Simulation summary

According to DFT (r2SCAN), the rhodium phosphide RhP (No. 194) has a lowest optical phonon at the zone centre (negative if imaginary) of 33.83 cm⁻¹.

At the DFT (r2SCAN) level, the Ti-Co compound Ti₅Co (No. 65) shows a lowest optical phonon at the zone centre (negative if imaginary) of 69.49 cm⁻¹.